According to PBEsol ΔSCF on r2SCAN+rVV10 geometries, an N atom (bonded to 2 C and Zr; one of 2 alike) of intact adsorbed Zr(NMe2)4 on bare NiAl(110) (coverage 1.08 per nm²) (remark: not checked against measurements; the hole is probably overscreened in this small cell) has a core-level N 1s binding-energy shift (relative to N bonded to 2 C and Zr in gaseous Zr(NMe2)4, after adding the adsorbate-free surface's work function) of 0.05 eV.